Simulation summary

DLPNO-CCSD(T)/CBS//B3LYP-D4 plus ωB97M-V/SMD solvation gives the aqueous cleavage of the Si-Si bond of SiH2(SiH3)-SiH3 (a cluster model of silicon) by HF2⁻ (4 further explicit waters, etchant at 1 mol/L, associative path) (remark: this method missed its lab check) a Gibbs free energy of activation ΔG‡ at 25 °C for the greatest climb from the reactants or any previously reached minimum of 120.4 kJ/mol and a log10 of the reaction rate per bond in 1/s from the Eyring equation at 25 °C with 1 M etchant of -8.3.

r2SCAN with a full core hole predicts that an O atom (neighbours Ga at 1.90 Å (which has 4 O), Zn at 2.01 Å (4 O), In at 2.08 Å (5 O), Zn at 2.18 Å (5 O)) in a-InGaZnO (In:Ga:Zn = 5:1:6) (quenched, defect-free, sample ID 5, 1 eV broadening applied, energy calibrant: measured ZnO peak) (remark: not checked against measurements; a learned potential made the glass) has an O K-edge absorption cross section at the 1st of 2 peaks of 1.16 Mb and a maximum cross-section σ_max of O K-edge absorption peak 2 of 2 of 0.61 Mb.

PW6B95-D3(BJ)//ωB97X-D3(BJ) gives the gas-phase oxidative addition Ir(EtCp)(CO) + CH3CH2I → Ir(C2H5)(EtCp)I(CO) (remark: the same calculation in ωB97M-V missed its lab check on transition metals' reaction enthalpies; strong spin-orbit coupling is left out) a heat of reaction ΔH at 298 K of -266.8 kJ/mol.

r²SCAN gives Sc diffusion in bulk fcc Rh (remark: this method missed its lab check) a sum of migration energy and any defect formation energy of 3.51 eV.

PBE0-D3(BJ)/SMD//B3LYP-D4 with no outer waters and a literature proton hydration energy predicts that the aqueous deprotonation with ligand loss [Mn(C5H7O2)(H2O)4]⁺ → [Mn(C5H7O2)(OH)(H2O)2] + H2O + H⁺ (ligand, in any protonation state: acetylacetonate) (remark: the same calculation in ωB97M-V/SMD missed its lab check; the method's mean absolute error on like measurements is 4.1 log units) has an acidity constant pK_a at 25 °C of 13.1.

PBEsol ΔSCF on r2SCAN geometries gives As on Si's site next to Cl on C's site in 4H-SiC (space group P63mc) (4H polytype, charge +2, on the Si site with 4 C at 1.89 to 1.90 Å and the C site with 4 Si at 1.89 Å, atom: C with 3 Si at 1.88 to 1.91 Å and 1 As at 1.91 Å, 1.9 Å from the defect) (remark: such values missed their lab check) a C 1s binding energy shift with respect to the corresponding site in the pristine bulk of 1.18 eV and a C 1s binding energy minus its site-averaged value in the defect-free lattice of 1.16 eV.

rev-vdW-DF2 gives the band of the antisymmetric Hf-O stretch of OH bonded to two Hf (4 modes per cell) at the reacting site after the step O-H* + MoO2Cl2 → O-MoO2Cl* + HCl on hydroxylated (001) surface of monoclinic HfO2 with 7.6 bridging OH groups per nm² (computational cell 1.1 nm² in area) (remark: such values missed their lab check in r2SCAN+rVV10; the product may have lower forms; less sure, as it couples to atoms that were held) an intensity-weighted harmonic frequency ΣI_iω_i/ΣI_i of 509 1/cm.

binary-encounter-Bethe (BEB) theory on Hartree-Fock orbitals with an ωB97M-V threshold predicts that gaseous Ru(Me-amd) (name: (N,N'-dimethylacetamidinato)ruthenium) (remark: not checked against measurements; its ionization threshold is unsure; a ground state's spin is unsure) has a total ionisation cross section σ_ion for 8 eV electrons of 0.284 Å², a total ionisation cross section σ_ion for 10 eV electrons of 1.23 Å² and a total ionisation cross section σ_ion for 12 eV electrons of 2.43 Å².

B3LYP-D4/C-PCM predicts that the second transition state in the aqueous cleavage of the Ge-H bond of Ge(SiH3)3-H (a cluster model of SiGe) by NH2O⁻ (3 further explicit waters, etchant at 1 mol/L, associative path; at this point: Ge-H breaks and H transfer) has a Ge–H distance to the leaving group of 2.252 Å and an imag. freq. (abs. value) of 707 1/cm.

transition-state theory with Eckart tunneling on ωB97M-V//ωB97X-D3(BJ) predicts that gas-phase protolytic ligand exchange between ReF6 and CH3CH(CH3)OH forming Re(CH3CH(CH3)O)F5 and HF (remark: this method missed its lab check on rates; strong spin-orbit coupling is left out) has a log10(k∞/k_coll) at 100 °C of -10.4, a log10(k∞/k_coll) at 200 °C of -9.6, a log10(k∞/k_coll) at 300 °C of -9.0 and a log10(k∞/k_coll) at 400 °C of -8.6.

r²SCAN predicts that wurtzite GaN with P on 8.33% of the anion sites (stress-free, Ga48P4N44 cell) (remark: not checked against measurements) has an open-circuit longitudinal sound velocity along the c axis of 7.96 km/s.

GGA-PBEsol predicts that the band of the Si-O stretch of O bonded to Mg and Si (the higher in wavenumber of 2 such; one mode per cell) at the reacting site before the step Mg-O-H* + Hf(NMe2)4 → Mg-O-Hf(NMe2)3* + HNMe2 (earlier: MgCp2 binds at O-H and loses Cp as CpH, then H2O replaces the grafted group's Cp with OH, releasing CpH) on α-cristobalite SiO2(101) with 4.9 single silanols per nm² (1.6 nm² cell) (remark: not checked against measurements; other bonds also changed, which the equation doesn't show) has a surface-normal component of the infrared intensity per cell of 250 km/mol.

GGA-PBEsol predicts that diffusion of the pair of substitutional Ag and a vacancy on Si sites along the (211) twin boundary in C11b MoSi2 (remark: not checked against measurements; may be too low, as the bulk's cell is small) has a defect segregation energy, E_seg, from the MoSi2 bulk to the boundary (negative for attraction) of -3.30 eV.

PBEsol on rescaled r2SCAN geometries gives N trapped at a vacancy of Mo in trimolybdenum silicide (space group Pm-3n) (remark: not checked against measurements) a log10 of the vacancy concentration per host atom required to trap 50% of the N at 100 °C of -25.2, a log10 of the vacancy concentration per host atom required to trap 50% of the N at 400 °C of -14.2 and a log10 of the vacancy concentration per host atom required to trap 50% of the N at 800 °C of -9.1.

PBEsol on rescaled r2SCAN geometries predicts that F trapped at a vacancy of C in niobium carbide (space group Fm-3m) (F coordinated by 6 Nb and 12 C) (remark: not checked against measurements) has a binding energy Eb between the vacancy and the F interstitial (zero-point vibrations omitted, positive if binding is favourable) of 3.88 eV and a zero-point-corrected vacancy binding energy E_bind of interstitial F (ZPE from r2SCAN, positive when binding is favorable) of 3.89 eV.

PBEsol on r2SCAN+rVV10 geometries gives a polar o-phase (Pca21) Hf0.5Zr0.5O2 (100) film with 6 layers of metal ions and vacuum on both sides (polar c axis, layer-by-layer Hf/Zr ordering, 2 adsorbed NH3 per face per 26 Å² surface unit cell) (remark: not checked against measurements; the bare film is only metastable) an E_ads per NH3 on the clean slab (negative if exothermic) of -0.876 eV.